With r2SCAN+rVV10, we obtain for the reaction [C8H18O3P]H* + Ru(EtCp)2 → [C8H18O3P]Ru(EtCp)* + EtCpH (Ru(EtCp)2 = bis(ethylcyclopentadienyl)ruthenium) at a full inhibitor layer of octylphosphonic acid (bound by OctPO3H2 → PC8H18O3* + ½ H2; 5.7 per nm²), less one molecule per cell, on bare (0001) face of ruthenium (slab cell with a surface area of 1.57 nm²) (remark: an inhibitor lifts off the surface, over an unknown barrier; an unconfirmed saddle; the reference layer relaxed to a lower form) an atoms-in-molecules (AIM) charge of the reacting H atom at the transition state of 0.48 e, an atoms-in-molecules (AIM) charge of the reacting O atom at the transition state of -1.43 e, an atoms-in-molecules (AIM) charge of the reacting Ru atom at the transition state of 0.76 e and an atoms-in-molecules (AIM) charge of the reacting C atom at the transition state of -0.20 e.
Calculations on the reaction O-H* + HfCl4 → O-HfCl3* + HCl at a full inhibitor layer of trimethoxy(propyl)silane (bound by Si(nPr)(OMe)3 + H* → SiC5H13O2* + CH4O; 2.0 per nm²), less one molecule per cell, on W native oxide, modeled as a-WO$_{3}$ with 4.1 OH/nm² (slab cell with a surface area of 1.46 nm²) with r2SCAN+rVV10 (remark: an unconfirmed saddle; one patch of a glass that a learned potential made) yield an atoms-in-molecules (AIM) charge of the reacting H atom at the transition state of 0.52 e, an atoms-in-molecules (AIM) charge of the reacting Hf atom at the transition state of 2.54 e and an atoms-in-molecules (AIM) charge of the reacting Cl atom at the transition state of -0.57 e.
Calculations on the reaction C4H12NOSi* + H* → C4H13NOSi at a full inhibitor layer of bis(dimethylamino)dimethylsilane (bound by SiMe2(NMe2)2 + H* → SiC4H12N* + C2H7N; 2.8 per nm²) on model of the native oxide film on cobalt, wurtzite CoO(0001) with bridging OH at a surface density of 5.7 nm⁻² (slab cell with a surface area of 1.40 nm²) with r2SCAN+rVV10 (remark: the saddle may be that of another motion) yield an atoms-in-molecules (AIM) charge of the reacting H atom at the transition state of 0.57 e.
Calculations on the reaction [C6H5N]H* + Hf(NMe2)4 → [C6H5N]Hf(NMe2)3* + HNMe2 (Hf(NMe2)4 = tetrakis(dimethylamido)hafnium) at a full inhibitor layer of aniline (bound by aniline → C6H6N* + ½ H2; 3.0 per nm²) on bare (111) face of rhodium (slab cell with a surface area of 0.99 nm²) with r2SCAN+rVV10 (remark: r2SCAN+rVV10's magnetism here may be an artefact) yield an atoms-in-molecules (AIM) charge of the reacting H atom at the transition state of 0.46 e and an atoms-in-molecules (AIM) charge of the reacting Hf atom at the transition state of 2.47 e.
With r2SCAN+rVV10, we obtain for the reaction O-H* + RuCp2 → O-Ru(C5H5)* + CpH (RuCp2 = bis(cyclopentadienyl)ruthenium) on amorphous Si$_{2}$N$_{2}$O slab bearing NH$_{2}$ (1.7 nm⁻²), OH (3.4 nm⁻²) and NH (3.4 nm⁻²) (slab cell with a surface area of 1.18 nm²) (remark: one patch of a glass that a learned potential made; the slab has a lower form) an atoms-in-molecules (AIM) charge of the reacting H atom at the transition state of 0.31 e and an atoms-in-molecules (AIM) charge of the reacting Ru atom at the transition state of 0.81 e.
Calculations on the reaction [C4H9O3P]H* + MoO2Cl2 → [C4H9O3P]MoOCl2(OH)* at a full inhibitor layer of butylphosphonic acid (bound by BuPO3H2 → PC4H10O3* + ½ H2; 5.4 per nm²), less one molecule per cell, on bare (0001) face of cobalt (slab cell with a surface area of 1.47 nm²) with r2SCAN+rVV10 yield an atoms-in-molecules (AIM) charge of the reacting H atom at the transition state of 0.63 e and an atoms-in-molecules (AIM) charge of the reacting Mo atom at the transition state of 2.21 e.
Calculations on the reaction MoO2Cl2 → MoO2Cl(H)* + Cl* (addition of the surface's O-H to its oxo ligand, with what it took from the surface in brackets, in which further bonds part too) on aminated (001) surface of monoclinic HfO$_{2}$ with bridging NH$_{2}$ and OH densities of 3.8 and 3.8 nm⁻², respectively (slab cell with a surface area of 1.06 nm²) with r2SCAN+rVV10 (remark: the saddle may be that of another motion; the slab has a lower form) yield an atoms-in-molecules (AIM) charge of the reacting H atom at the transition state of 0.61 e and an atoms-in-molecules (AIM) charge of the reacting Mo atom at the transition state of 2.64 e.
With r2SCAN+rVV10, we obtain for the reaction [C6H5N]H* + Hf(NMe2)4 → [C6H5N]Hf(NMe2)3* + HNMe2 (Hf(NMe2)4 = tetrakis(dimethylamido)hafnium) at a full inhibitor layer of aniline (bound by aniline → C6H6N* + ½ H2; 3.4 per nm²) on pristine W-terminated WC(0001) surface (slab cell with a surface area of 0.88 nm²) (remark: the layer has a lower form) an atoms-in-molecules (AIM) charge of the reacting H atom at the transition state of 0.47 e and an atoms-in-molecules (AIM) charge of the reacting Hf atom at the transition state of 2.46 e.
Calculations on the reaction C2H3O2* + H2O → AcOH + OH* at a full inhibitor layer of acetic acid (bound by AcOH + OH* → C2H3O2* + H2O; 3.8 per nm²) on disordered RuO$_{2}$ adlayer on Ru(0001) with surface OH coverage of 3.8 per nm² (model of native RuOx on Ru) (slab cell with a surface area of 1.57 nm²) with r2SCAN+rVV10 (remark: its electronic state is in doubt; one patch of a glass that a learned potential made; other bonds change too) yield an atoms-in-molecules (AIM) charge of the reacting H atom at the transition state of 0.65 e.
Calculations on the reaction C2H5* → C2H4 + H* at a full inhibitor layer of iodoethane (bound by EtI → C2H5* + I*; 1.7 per nm²) on clean TiN(100) surface (slab cell with a surface area of 1.78 nm²) with r2SCAN+rVV10 yield an atoms-in-molecules (AIM) charge of the reacting H atom at the transition state of -0.40 e.
Calculations on the reaction [C6H5N]H* + Hf(NMe2)4 → [C6H5N]Hf(NMe2)3* + HNMe2 (Hf(NMe2)4 = tetrakis(dimethylamido)hafnium) at a full inhibitor layer of aniline (bound by aniline → C6H6N* + H*; 2.7 per nm²) on bare (010) surface plane of NiSi (Pnma indexing, shortest cell edge along b) (slab cell with a surface area of 1.13 nm²) with r2SCAN+rVV10 (remark: an unconfirmed saddle; other bonds change too; the slab has a lower form) yield an atoms-in-molecules (AIM) charge of the reacting H atom at the transition state of 0.49 e and an atoms-in-molecules (AIM) charge of the reacting Hf atom at the transition state of 2.46 e.
With r2SCAN+rVV10, we obtain for the reaction O-H* + Hf(MeCp)2Me(OMe) → O-Hf(MeCp)2Me* + MeOH (Hf(MeCp)2Me(OMe) = methoxo(methyl)bis(methylcyclopentadienyl)hafnium) on a-InGaZnO$_{4}$ (6.9 OH/nm²) (slab cell with a surface area of 1.16 nm²) (remark: one patch of a glass that a learned potential made; the slab has a lower form) an atoms-in-molecules (AIM) charge of the reacting H atom at the transition state of 0.63 e and an atoms-in-molecules (AIM) charge of the reacting Hf atom at the transition state of 2.28 e.
With r2SCAN+rVV10, we obtain for the reaction O-H* + RuCp2 → O-Ru(C5H5)* + CpH (RuCp2 = bis(cyclopentadienyl)ruthenium) on hydroxylated rutile SnO$_{2}$ (110) slab with 4.7 terminal OH/nm² and 4.7 bridging OH/nm² (slab cell with a surface area of 1.29 nm²) (remark: other bonds change too; sensitive to the slab's thickness) an atoms-in-molecules (AIM) charge of the reacting H atom at the transition state of 0.15 e and an atoms-in-molecules (AIM) charge of the reacting Ru atom at the transition state of 0.80 e.
Calculations on the reaction [C4H8O]H* + MoCl5 → [C4H8O]MoCl4* + HCl at a full inhibitor layer of butanal (bound by butanal + H* → C4H9O*; 3.0 per nm²), less one molecule per cell, on hydroxylated monoclinic ZrO$_{2}$($\bar{1}$11) with 4.5 bridging OH nm⁻² (slab cell with a surface area of 1.33 nm²) with r2SCAN+rVV10 (remark: other bonds change too) yield an atoms-in-molecules (AIM) charge of the reacting H atom at the transition state of 0.61 e, an atoms-in-molecules (AIM) charge of the reacting O atom at the transition state of -1.08 e, an atoms-in-molecules (AIM) charge of the reacting Mo atom at the transition state of 2.17 e and an atoms-in-molecules (AIM) charge of the reacting Cl atom at the transition state of -0.71 e.
With r2SCAN+rVV10, we obtain for the reaction O-H* + ZnEt2 → O-ZnEt* + C2H6 (ZnEt2 = diethylzinc) at a full inhibitor layer of aniline (bound by aniline + OH* → C6H6N* + H2O; 4.5 per nm²) on amorphous Al2O3 with 7.2 OH per nm² (1.11 nm² cell) (remark: one patch of a glass that a learned potential made; the slab has a lower form) an atoms-in-molecules (AIM) charge of the reacting H atom at the transition state of 0.42 e, an atoms-in-molecules (AIM) charge of the reacting Zn atom at the transition state of 0.90 e and an atoms-in-molecules (AIM) charge of the reacting C atom at the transition state of -0.43 e.
Calculations on the reaction O-H* + Ru(EtCp)2 → O-Ru(EtCp)* + EtCpH (Ru(EtCp)2 = bis(ethylcyclopentadienyl)ruthenium) on GaN(0001) with 0.75 ML OH + 0.25 ML H$_{2}$O on the surface Ga atoms (slab cell with a surface area of 1.05 nm²) with r2SCAN+rVV10 (remark: the polar slab has an unscreened field; the slab has a lower form) yield an atoms-in-molecules (AIM) charge of the reacting H atom at the transition state of 0.08 e and an atoms-in-molecules (AIM) charge of the reacting Ru atom at the transition state of 0.82 e.
Calculations on the reaction [C6H5N]H* + Hf(NMe2)4 → [C6H5N]Hf(NMe2)3* + HNMe2 (Hf(NMe2)4 = tetrakis(dimethylamido)hafnium) at a full inhibitor layer of aniline (bound by aniline → C6H6N* + ½ H2; 3.9 per nm²), less one molecule per cell, on bare (100) face of copper (slab cell with a surface area of 1.01 nm²) with r2SCAN+rVV10 yield an atoms-in-molecules (AIM) charge of the reacting H atom at the transition state of 0.46 e and an atoms-in-molecules (AIM) charge of the reacting Hf atom at the transition state of 2.48 e.
With r2SCAN+rVV10, we obtain for the reaction [C6H5N]H* + Ta(NMe2)5 → [C6H5N]Ta(NMe2)4* + HNMe2 (Ta(NMe2)5 = pentakis(dimethylamido)tantalum) at a full inhibitor layer of aniline (bound by aniline → C6H6N* + ½ H2; 2.7 per nm²) on bare (110) face of tungsten (slab cell with a surface area of 1.48 nm²) an atoms-in-molecules (AIM) charge of the reacting H atom at the transition state of 0.48 e and an atoms-in-molecules (AIM) charge of the reacting Ta atom at the transition state of 2.72 e.